Calculated properties

## TaMn2Pd9 [P4/mmm]
r²SCAN results
elastic constant (C11): 232 GPa
elastic constant (C12): 159 GPa
elastic constant (C13): 144 GPa
elastic constant (C33): 225 GPa
elastic constant (C44): 97.9 GPa
elastic constant (C66): 103 GPa

## BaScSe3 [C2/m]
r2SCAN+rVV10 results
elastic constant (C11): 52.5 GPa
elastic constant (C12): 26.4 GPa
elastic constant (C13): 15.8 GPa
elastic constant (C22): 101 GPa
elastic constant (C23): 40.9 GPa
elastic constant (C33): 55.0 GPa

## heidornite (Na2Ca3B5O8(SO4)2(OH)2Cl)
r²SCAN results
elastic constant (C46): -0.8 GPa

## tetragonal Pd3Zn [I4/mmm]
r²SCAN results
elastic constant (C11): 191 GPa
elastic constant (C12): 159 GPa
elastic constant (C13): 156 GPa
elastic constant (C33): 205 GPa
elastic constant (C44): 74.0 GPa
elastic constant (C66): 56.4 GPa

## β-iron monoboride [Pnma]
r²SCAN results
elastic constant (C44): 190 GPa
elastic constant (C55): 155 GPa
elastic constant (C66): 194 GPa

## tetragonal LaZn2Si2 [P4/nmm]
r²SCAN results
elastic constant (C11): 123 GPa
elastic constant (C12): 58.1 GPa
elastic constant (C13): 64.6 GPa
elastic constant (C33): 149 GPa
elastic constant (C44): 53.6 GPa
elastic constant (C66): 40.8 GPa

## triclinic MgFeAlCr3O8 [P1]
r2SCAN+U results
elastic constant (C45): 2.2 GPa
elastic constant (C46): 4.7 GPa
elastic constant (C56): -1.4 GPa

## orthorhombic BaLaAgTe2S [Cmcm]
r2SCAN+rVV10 results
elastic constant (C11): 77.7 GPa
elastic constant (C12): 30.7 GPa
elastic constant (C13): 25.7 GPa
elastic constant (C22): 65.0 GPa
elastic constant (C23): 30.3 GPa
elastic constant (C33): 89.9 GPa

## orthorhombic Ca2AuSi3 [Fmmm]
r²SCAN results
elastic constant (C44): 36.4 GPa
elastic constant (C55): 76.5 GPa
elastic constant (C66): 36.0 GPa

## Heusler Co2MnGa [Fm-3m]
r²SCAN results
elastic constant (C11): 264 GPa
elastic constant (C12): 158 GPa
elastic constant (C44): 158 GPa

## sodalite-type Mg4P6N12S
r²SCAN results
elastic constant (C11): 231 GPa
elastic constant (C12): 114 GPa
elastic constant (C44): 94.9 GPa

## In2TiO3 [Pnma]
r2SCAN+U results
elastic constant (C44): 17.8 GPa
elastic constant (C55): 18.2 GPa
elastic constant (C66): 21.1 GPa